Calculated properties

compound, case, theory, Fermi-referenced Ru 3d5/2 XPS binding energy calibrated to a single measured peak [eV], Ru 3d5/2 relative binding energy (substrate line set to zero) [eV], Ru 3d5/2 BE shift from the substrate line (initial-state part only) [eV], ΔBE_final(Ru 3d5/2) vs. substrate peak [eV]
Ru(0001) (clean surface), "surface Ru atom (bonded to 9 Ru, and to 2 C of the adsorbate; 0.1 Å above the adsorbate-free surface's top heavy atom) beside intact adsorbed C2H4, coverage 0.99 per nm²", r2SCAN ΔSCF on r2SCAN+rVV10 geometries, 279.87, -0.12, -0.13, 0.01